Computed values

| Crystal | Symmetry | Theory | Remark | Mixing energy relative to Mg3Y3Au2Ag and Cd3Y3Au2Ag in the P-62m structure [meV/atom] |
|---|---|---|---|---|
| MgCd2Y3Au2Ag | Amm2 | SCAN | doubtful: it includes the strain energy of another functional's geometry | -12.05 |